Computed values

isolated iridium adatom on the (110) surface of molybdenum subjected to 1.5% tensile biaxial strain by r2SCAN+rVV10 → dTS(ad–Mo), shortest, lowest-barrier hop 2.37 angstrom, height above the topmost atom of the clean surface at the saddle point of the lowest-barrier hop 1.81 angstrom, Bader charge in the transition state (TS) of the easiest hop -0.85 e, unsigned Hirshfeld spin moment of the adatom in the transition state for the easiest hop 0.00 μB